| Formula | System | Functional | Remark | Result |
|---|---|---|---|---|
| polar o-phase (Pca21) Hf0.5Zr0.5O2(001) with CoAl(110) top and bottom contacts shorted together | ferroelectric: ordered alloy, 8 cation layers, single domain, electrodes: CsCl-type CoAl strained to the ferroelectric, interfaces: abrupt, polarization reference: cubic fluorite | RPBE on r2SCAN+rVV10 geometries | not checked against measurements; the electrode is strained by up to 6.9%; sensitive to spin | electric field across the film thickness (negative when opposing the polarisation) 4.5 MV/cm |
| non-crystalline SiO2 with 4.1 surface OH groups per square nanometer | reaction iPrOH → OiPr* + H* (by O-H scission, opening one of the surface's Si-O bonds; iPrOH = isopropanol), supercell area 1.45 nm², p_gas = 10 Pa | transition-state theory on ωB97M-V//r2SCAN+rVV10 | r2SCAN+rVV10 missed its lab check on sticking probabilities; a higher saddle may lie on the way; a lower path may exist; one patch of a glass that a learned potential made; the product can fall back, so it assumes a further step that takes 1 s; the slab has a lower form; with estimated vibrations | log10 of the site-normalized net reaction rate in s⁻¹ at 150 °C, with competing channels neglected -4.8; log10 of the site-normalized net reaction rate in s⁻¹ at 250 °C, with competing channels neglected -4.9; log10 of the site-normalized net reaction rate in s⁻¹ at 350 °C, with competing channels neglected -6.2; log10 of the site-normalized net reaction rate in s⁻¹ at 450 °C, with competing channels neglected -7.2 |
| fluorinated α-Al2O3(1-102), with 8.2 terminal F and 8.2 bridging F per nm² | recoil ejection of AlF from the surface, kick along the outward normal to the group AlF as a whole with ligands that it shared with its neighbours, which has 5 Al-O and 2 F-Al bonds to the surface and whose Al lies 3.19 Å below the highest atom, 1.22 nm² cell at 0 K, one trajectory after a recoil of 21.16 eV | r2SCAN molecular dynamics | - | normal component of the AlF kinetic energy after 5.82 fs 18.25 eV; normal component of the AlF kinetic energy after 12.35 fs 12.91 eV; normal component of the AlF kinetic energy after 20 fs 8.79 eV; normal component of the AlF kinetic energy after 28.07 fs 6.96 eV; normal component of the AlF kinetic energy after 37.5 fs 6.11 eV; normal component of the AlF kinetic energy after 47.71 fs 5.14 eV |
| Mg at the Cu(111)/TiN(111) coincidence interface with N-terminated TiN | areal solute density 1/0.66 nm⁻², commensurate 4:3 surface cells, θ = 30°, ε(TiN) = -2.4%, -2.4% | RPBE | the same calculation in r2SCAN missed its lab check; an idealized interface, with no sites tried inside the TiN; the two sides sheared, so it depends on the coverage | Rice-Wang change in work of separation per solute atom, solute on the Cu fracture surface (negative if embrittling) 0.80 eV |
| SiMe3(NHSiMe3) adsorbed on bare monoclinic HfO2(-111) | coverage 0.76 per nm², reacted: split into SiC3H9 (on O) and SiC3H10N (on Hf), 1 Si-N bond opened | rev-vdW-DF2//r2SCAN+rVV10 | not checked against measurements; other products may be lower | energy of reactive adsorption from the gas phase, negative for exothermic adsorption -1.96 eV |
| the reaction CH3CH2I* → C2H5* + I* on Rh(111) | - | harmonic transition-state theory on optB88-vdW//rev-vdW-DF2 | the same calculation in rev-vdW-DF2 missed its lab check on barriers | log10(kf/s⁻¹) at 200 °C 9.5; log10(kf/s⁻¹) at 300 °C 10.1; log10(kf/s⁻¹) at 400 °C 10.6; 300 °C reverse rate constant per site at unit coverages, log10(k/s⁻¹) -0.7; log10 of the reactive sticking coefficient at 300 °C 0.0 |
| SiC adsorbed on Ni-terminated δ-Ni2Si(100) (axes b < a < c) | - | r2SCAN+rVV10//rev-vdW-DF2 | the same calculation in rev-vdW-DF2 missed its lab check; the surface itself rearranges | formation energy referenced to gas-phase CH4, SiH4 and H2 2.03 eV |
| elementary step SiI4* + * → SiI3* + I* on NbSi2(10-12) with Si termination | - | harmonic transition-state theory on optB88-vdW//rev-vdW-DF2 | the same calculation in rev-vdW-DF2 missed its lab check on barriers; it probably has a faster way to split | log10(kf/s⁻¹) at 200 °C 11.2; log10(kf/s⁻¹) at 300 °C 11.4; log10(kf/s⁻¹) at 400 °C 11.6; 300 °C reverse rate constant per site at unit coverages, log10(k/s⁻¹) -2.5; log10 of the reactive sticking coefficient at 300 °C 0.0 |